DFT (PBEsol) gives Ge2CdBi2 [I4/mmm] a theoretical density of 9.032 g cm⁻³, a nearest-neighbor distance averaged over all atoms of 2.982 angstrom, an a-axis lattice constant of 3.776 angstrom, a length of lattice vector c of 17.43 angstrom and a mean distance between the germanium site and the 4 closest atoms of 2.670 angstrom.
SevenNet-l3i5 (machine-learned potential) gives ordered Ge1.5Sn1.5C2 [R3m] (remark: doubtful: it relaxed to a cell whose proportions differ from the given one's by over 8%; without LO-TO splitting) a highest-frequency Γ mode without LO–TO splitting of 877 1/cm.